Q: What does r2SCAN+rVV10 give for the reaction Y-O + H2 → Y-H + H-O of one molecule with one Y-O bond in amorphous Y2O3 (at one 2.32 Å bond picked for a low transition state, with the attacked Y bonded to 6 O, and the leaving O to 3 Y at angles of 96° and 131° to the bond, with the molecule beside it, before it reacts) (remark: a learned potential made the glass; other bonds change too)?
A: The distance from the attacked Y to the leaving O is 3.17 Å, the distance from the attacked Y to the molecule's attacking H is 2.68 Å, the distance from the molecule's attacking H to the transferred H is 0.77 Å and the distance from the leaving O to the transferred H is 1.96 Å.